Simulation summary

1. wurtzite AlN [P63mc], Zr migration by the vacancy mechanism, path: the lowest for long-range travel, on Al's site, paired with a vacancy of Al, charge -2: PBEsol (remark: a rival form or path lies close; not checked against measurements) ΔV$_m$ (> 0 if the migration barrier rises under compression) 2.4 Å3, biaxial strain sensitivity of the activation energy for migration, (001) plane, tension positive 90 meV/%, lower limit over orientations of the slope of hopping barrier versus tensile strain, uniaxial loading along [100] 17 meV/%, (∂E$_m$/∂ε)_max over orientations, uniaxial stress along [100], tension positive 42 meV/%
2. quartz (SiO$_2$) [#154], Al$_{Si}$, charge +1, spin 1, about C2 symmetry, nucleus: Al with 4 O at 1.67 to 1.80 Å, part of the defect, 1.8 Å from the atom with the most spin: PBEsol on HSE06 geometries (remark: HSE06, which gave the structure, may spread the hole too far) ²⁷Al quadrupolar coupling constant -12.7 MHz, net unpaired spin inside the atomic Voronoi polyhedron -0.013 electrons
3. amorphous Si3N4 with 4.3 NH2 and 4.3 NH per nm², C atom (in C9H10O2Ru; bonded to O and Ru, and to N of the surface) of reacted RuCpEt(CO)2 (inserted into a surface Si-N bond), coverage 0.86 per nm²: r2SCAN ΔSCF on r2SCAN+rVV10 geometries (remark: its lab check passed, but had no case like this; one small patch, and a learned potential made the glass; the surface is metastable, as it has a lower form; other products may be lower) binding energy E$_b$ of the carbon 1s level with respect to the vacuum level of the surface without adsorbates (calibrated to one measured line) 290.41 eV
4. SiCl2F adsorbed on Mo/Si-terminated tetragonal MoSi2(110): rev-vdW-DF2 (remark: this method missed its lab check) formation energy relative to HF(g), SiH$_4$(g), HCl(g) and H$_2$(g) -4.35 eV
5. otherwise H-passivated (110) surface of Si, band of the Si-H stretch of SiH3 bonded to Si (3 modes per cell) at the reacting site after the step SiH4(g) → SiH3* + H* (at two bonded surface atoms (bare Si and bare Si)), computational cell 1.3 nm² in area: PBEsol (remark: not checked against measurements; the product may have lower forms; rough, from few k-points) infrared band strength per cell, summed over the two in-plane axes 290 km/mol
6. Ge-H bond cleavage in GeH(SiH$_3$)$_2$-H (a cluster model of SiGe) by F⁻ in aqueous solution, 3 additional explicit water molecules, 1 M etchant, direct pathway without adduct formation: LC-ωPBE-D3(BJ)/SMD//B3LYP-D4 (remark: this method missed its lab check; ωB97M-V's barriers for Ge and SiGe are far above those from measured etch rates) Δ‡G at 25 °C (greatest increase from the reactants or any preceding local minimum) 193.7 kJ/mol, log10 k (Eyring, per bond, k in s⁻¹, 25 °C, 1 M etchant) -21.1
7. complexation of aqueous WO$_2$(OH)$_2$(H$_2$O)$_2$ by C$_2$H$_6$O$_2$ to form WO$_2$(C$_2$H$_5$O$_2$)(OH)(H$_2$O) plus 2 H$_2$O, ligand, in any protonation state: ethylene glycol: ωB97M-V/SMD//B3LYP-D4 with 12 explicit outer waters (remark: not checked against measurements, and ωB97M-V/SMD's mean absolute error on binding constants is 1.8 log units) logarithm of the equilibrium constant (log_10 K) at 25 °C 5.3, standard Gibbs free energy of reaction at 25 °C -30.0 kJ/mol
8. reduced-density amorphous InGaZnO$_4$ (ρ = 5.24 g cm⁻³), O atom (bonded to 2 Ga and 1 Zn; 3.88 Å from the defect) at an O vacancy holding one H (charge +1; as H on metal; the missing O was bonded to 2 Ga and 1 Zn; nearest metals Ga at 1.7 Å, Ga at 1.8 Å, Zn at 3.4 Å, Ga at 3.9 Å and In at 3.9 Å): r2SCAN (remark: such values missed their lab check; a learned potential made the glass) ¹⁷O quadrupolar coupling constant C_Q 5.39 MHz, EFG asymmetry parameter η 0.46
9. pair of neutral H and N atoms in vacuum, lowest-energy electronic solution found, vs. two non-interacting atoms: scalar-relativistic CCSD(T) (remark: not checked against measurements) interatomic potential at 0.05 Å 1540.3 eV, interatomic potential at 0.07 Å 1000.5 eV, interatomic potential at 0.1 Å 616.7 eV, interatomic potential at 0.125 Å 448.1 eV, interatomic potential at 0.15 Å 340.8 eV, interatomic potential at 0.2 Å 213.1 eV
10. In$_2$O$_3$ (amorphous), In atom (bonded to 5 O; 3.48 Å from the defect) at an O vacancy (charge +2; the missing O was bonded to 3 In; nearest metals In at 2.1 Å, In at 2.1 Å, In at 2.3 Å, In at 3.5 Å and In at 3.6 Å): r2SCAN (remark: such values missed their lab check, which had only other elements; a learned potential made the glass; includes a lasting rearrangement of the glass) ¹¹⁵In nuclear quadrupole coupling constant (C_Q) 308 MHz, EFG asymmetry parameter η 0.20
11. Au ad-cluster of 4 atoms on Ti(0001), no reaction with the surface: r2SCAN+rVV10 (remark: this method missed its lab check; the slab's magnetism may be an artefact) energy of the heaped or upright form less the flat-lying form 1.52 eV
12. CaTiO$_3$ perovskite, (001) film clamped to the lattice of SrMoO3, space group Pmn21, pseudocubic axes a ≤ b: PBEsol (remark: the same calculation in PBEsol on the r2SCAN+rVV10 structure missed its lab check) ion-clamped dielectric constant in the a direction 5.31, ε^∞_bb 5.31, ε$_∞$ (E ∥ c) 5.80
13. O-deficient site (V_O) with added H close to the a-SiO$_2$/a-InGaZnO$_4$ interface, at a depth of 2.2 Å in amorphous InGaZnO$_4$ from interface 2: HSE06 (remark: one site in one model; the passivant doesn't stay bonded at the defect) M$_{tot}$ (spin) for charge state +3 0.00 μB, nearest-neighbour distance of the H atom (H–O), q = +3 0.982 Å, IAO charge of the H atom, charge state +3 0.39 e
14. pair of neutral Ca and In atoms in vacuum, lowest-energy spin-unrestricted solution found: scalar-relativistic CCSD(T) (remark: unlike r2SCAN's) number of excess majority-spin electrons at a distance of 1.1 Å 1, number of excess majority-spin electrons at a distance of 1.2 Å 1, number of excess majority-spin electrons at a distance of 1.4 Å 3, number of excess majority-spin electrons at a distance of 2.6 Å 1
15. wz-Al$_{0.75}$Sc$_{0.25}$N with Si and compensating vacancies on 6.25% and 2.08% of the cation lattice sites, respectively, (0001) layer biaxially strained by +3%, one Al$_{32}$Sc$_{12}$Si$_3$N$_{48}$ quasirandom cell, no configurational averaging: r2SCAN+rVV10 (remark: not checked against measurements) static k value perpendicular to the c-axis at fixed strain 9.80, c-axis static dielectric constant, strain-clamped 14.63
16. Ge(111) surface with each topmost Ge atom bonded to one H atom, etch step (*Ge)3GeH + H2O(g) + H2O(g) → (*Ge)2GeH(OH) + *GeH + H2O(g) (H2O breaking the Ge-Ge back bond, with a second H2O as the proton's relay), simulation box with 1.25 nm² in-plane area: r2SCAN+rVV10 ΔE$_{ZPE}$, adsorbed reactant to TS -0.10 eV, ZPE correction to the transition-state energy relative to the separated reactants 0.03 eV, change in zero-point energy on co-adsorption of the two molecules before they react 0.13 eV, change in zero-point energy from isolated reactants to isolated products 0.00 eV